Calculated properties

crystal & symmetry & method & VB1–VB2 splitting at the VBM [eV] \\
\hline
orthorhombic Cd2SnO4 & - & a calculation of effective masses (r²SCAN on HSE06's structure, without spin-orbit coupling) & 0.02 \\
ordered In0.5Al0.5N & Pna2_1 & a calculation of effective masses (r²SCAN on HSE06's structure, without spin-orbit coupling) & 0.03 \\
PbGa2O5 & Cmcm & a calculation of effective masses (r²SCAN on HSE06's structure, without spin-orbit coupling) & 0.34 \\
Bi2Ge2Se5 & P-3m1 & r²SCAN & 0.76 \\
Zn2InPN4 & Pc & a calculation of effective masses (r²SCAN on HSE06's structure, without spin-orbit coupling) & 0.74 \\
Ca3Al3N5 & P-1 & a calculation of effective masses (r²SCAN on HSE06's structure, without spin-orbit coupling) & 0.38 \\
K2AsP2 & Fddd & r²SCAN & 0.21 \\
LiTl3O2 & C2/m & r²SCAN & 0.60 \\
MgAl2GeN4 & I-42m & a calculation of effective masses (r²SCAN on HSE06's structure, without spin-orbit coupling) & 0.00 \\
PbHgO2 & R-3m & r²SCAN & 2.01 \\
La4Ga6O15 & Ima2 & a calculation of effective masses (r²SCAN on HSE06's structure, without spin-orbit coupling) & 0.15 \\
Ca2HfO4 & Pbam & a calculation of effective masses (r²SCAN on HSE06's structure, without spin-orbit coupling) & 0.22 \\